{"formula": "LiVCl2F4", "sg": "I4/mmm", "xc": "r2SCAN+rVV10", "me* [m_0]": 3.40}